We ran rev-vdW-DF2 on Ca2Mg2CdCuS6 (space group P31m, no. 157) (remark: doubtful: it includes the strain energy of another functional's geometry) and found that its CaMgCuS3–CaMgCdS3 mixing energy (P-62m endmembers as reference) is 1.044 meV/atom.